Simulation summary

crystal & symmetry & case & functional & remark & result & experimental value \\
\hline
NiFe2 & - & (10-10) surface slab, ~10 Å thick ({211} of the parent cubic lattice) & PBE & - & lattice parameter a 2.472 Å; unit-cell parameter b 4.039 Å; mean nearest-neighbour distance 2.399 Å; thickness between the outermost atoms 9.068 Å & - \\
Ga3AlP2As2 & R3m & neutral P-on-Ga antisite (next to 3 As and 1 P), 32-atom cell, from the pure elements & revPBE & doubtful & defect formation enthalpy ΔH_f 2.27 eV & - \\
(010) Mo2W surface & Fmmm, orthorhombic & 8.9 Å thick layer & LDA & - & electronic density of states near the Fermi level (within about 0.2 eV) 0.921 states/eV per atom & - \\
fcc Au & - & - & r²SCAN+D3(BJ) & - & electronic density of states near the Fermi level (within about 0.2 eV) 0.268 states/eV per atom; average electron speed at the Fermi level 14.29 10⁵ m/s & - \\
ZnMgSi2O6 & R3, rhombohedral & - & SCAN & - & computed E_g 5.02 eV & - \\
ordered In0.6Ga0.4N & Cm, monoclinic & Pb substituting for In (PbIn) (site 1 of 3), on 1 of 9 sublattice sites & PET-OMat-S (machine-learned potential) & - & energy of substitution 1.79 eV & - \\
tetragonal WSi2 & I4/mmm & (001) surface, 11.7 Å film & PBEsol & - & WF 4.50 eV & WSi2 (I4/mmm): work function 4.7 eV (approximate mid-value of reported values) \\
AlGa2Sb3 & P3m1, trigonal & neutral Ga vacancy (VGa) (site 1 of 2), vs. pure elements, 24 atoms/cell & rSCAN & doubtful: it includes the strain energy of another functional's geometry & defect formation enthalpy ΔH_f 2.56 eV & - \\